First-principles data

WMoSi4 (space group Cmme), (110) surface, 3.9 Å film by PBEsol → density of states within about 0.2 eV of the Fermi level 0.627 states/eV per atom